Calculated properties

* Ga4CaO7 [C2/c], at a temperature of 600 K: r2SCAN lattice thermal conductivity (a) 3.1 W/(m K), lattice thermal conductivity (b) 3.1 W/(m K), lattice thermal conductivity (c) 4.6 W/(m K)
* CuO [I4/m], at 300 K: r2SCAN lattice thermal conductivity 26 W/(m K), isotopically pure lattice thermal conductivity 26 W/(m K), lattice thermal conductivity in 100 nm grains 13 W/(m K), lattice thermal diffusivity 8.8 mm²/s, isochoric heat capacity 2.96 MJ/(m³ K), heat capacity weighted anharmonic linewidth percent of frequency 0.99 [lab value: CuO (C2/c): thermal conductivity 17.7 W/(m K) (ceramic, 311 K, bulk density 6.76 g/cm3)]
* CuBiO3 [P21/c], at a temperature of 300 K: r2SCAN lattice thermal conductivity 3.2 W/(m K), isotopically pure lattice thermal conductivity 3.2 W/(m K), lattice thermal conductivity in 100 nm grains 2.3 W/(m K), lattice thermal diffusivity 1.3 mm²/s, isochoric heat capacity 2.41 MJ/(m³ K), heat capacity weighted anharmonic linewidth percent of frequency 1.9
* Bi2CaTe4 [R-3m], at a temperature of 300 K: r2SCAN+rVV10 lattice thermal conductivity (a) 2.8 W/(m K), lattice thermal conductivity (b) 2.8 W/(m K), lattice thermal conductivity (c) 0.84 W/(m K)
* Cd4TeSeS2 [I-42m], at a temperature of 300 K: r2SCAN+rVV10 lattice thermal conductivity (a) 4.4 W/(m K), lattice thermal conductivity (b) 4.4 W/(m K), lattice thermal conductivity (c) 3.9 W/(m K)
* PbBiO2Cl [Cmcm], at 300 K: r2SCAN lattice thermal conductivity (a) 3.5 W/(m K), lattice thermal conductivity (b) 0.83 W/(m K), lattice thermal conductivity (c) 3.7 W/(m K)
* ZnCa3ON2 [P4/mmm], at a temperature of 600 K: r2SCAN lattice thermal conductivity 4.5 W/(m K), isotopically pure lattice thermal conductivity 4.6 W/(m K), lattice thermal conductivity in 100 nm grains 3.5 W/(m K), lattice thermal diffusivity 1.7 mm²/s, isochoric heat capacity 2.58 MJ/(m³ K), heat capacity weighted anharmonic linewidth percent of frequency 4.2
* IrNa3O4 [Cmmm], at a temperature of 600 K: r2SCAN lattice thermal conductivity 3.8 W/(m K), isotopically pure lattice thermal conductivity 3.8 W/(m K), lattice thermal conductivity in 100 nm grains 3.1 W/(m K), lattice thermal diffusivity 1.1 mm²/s, isochoric heat capacity 3.37 MJ/(m³ K), heat capacity weighted anharmonic linewidth percent of frequency 7.1
* RuCuCa2O6 [P21/c], at a temperature of 600 K: r2SCAN lattice thermal conductivity 2.6 W/(m K), isotopically pure lattice thermal conductivity 2.6 W/(m K), lattice thermal conductivity in 100 nm grains 2.3 W/(m K), lattice thermal diffusivity 0.73 mm²/s, isochoric heat capacity 3.52 MJ/(m³ K), heat capacity weighted anharmonic linewidth percent of frequency 6.3
* WGd2O6 [P212121], at a temperature of 600 K: r2SCAN lattice thermal conductivity 1.8 W/(m K), isotopically pure lattice thermal conductivity 1.9 W/(m K), lattice thermal conductivity in 100 nm grains 1.5 W/(m K), lattice thermal diffusivity 0.65 mm²/s, isochoric heat capacity 2.86 MJ/(m³ K), heat capacity weighted anharmonic linewidth percent of frequency 5.3
* ZnFeC2O6 [P-1], at a temperature of 600 K: r2SCAN+U lattice thermal conductivity (a) 3.1 W/(m K), lattice thermal conductivity (b) 3.2 W/(m K), lattice thermal conductivity (c) 2.8 W/(m K)
* ScInB2O6 [R-3], at a temperature of 300 K: r2SCAN lattice thermal conductivity 14 W/(m K), isotopically pure lattice thermal conductivity 14 W/(m K), lattice thermal conductivity in 100 nm grains 8.1 W/(m K), lattice thermal diffusivity 5.5 mm²/s, isochoric heat capacity 2.55 MJ/(m³ K), heat capacity weighted anharmonic linewidth percent of frequency 1.1
* clinopyroxene manganese metagermanate, at a temperature of 300 K: r2SCAN+U lattice thermal conductivity 5.5 W/(m K), isotopically pure lattice thermal conductivity 5.5 W/(m K), lattice thermal conductivity in 100 nm grains 3.8 W/(m K), lattice thermal diffusivity 2.1 mm²/s, isochoric heat capacity 2.63 MJ/(m³ K), heat capacity weighted anharmonic linewidth percent of frequency 2.0
* Sr2BiRuO6 [P21/c], at 300 K: r2SCAN lattice thermal conductivity (a) 1.4 W/(m K), lattice thermal conductivity (b) 1.4 W/(m K), lattice thermal conductivity (c) 1.4 W/(m K)
* BaY2Si2O7F2 [P-1], at 300 K: r2SCAN lattice thermal conductivity 3.0 W/(m K), isotopically pure lattice thermal conductivity 3.0 W/(m K), lattice thermal conductivity in 100 nm grains 2.2 W/(m K), lattice thermal diffusivity 1.3 mm²/s, isochoric heat capacity 2.27 MJ/(m³ K), heat capacity weighted anharmonic linewidth percent of frequency 2.0
* ScTlS2 [P63/mmc], at a temperature of 300 K: r2SCAN lattice thermal conductivity 2.3 W/(m K), isotopically pure lattice thermal conductivity 2.3 W/(m K), lattice thermal conductivity in 100 nm grains 1.9 W/(m K), lattice thermal diffusivity 1.4 mm²/s, isochoric heat capacity 1.67 MJ/(m³ K), heat capacity weighted anharmonic linewidth percent of frequency 6.2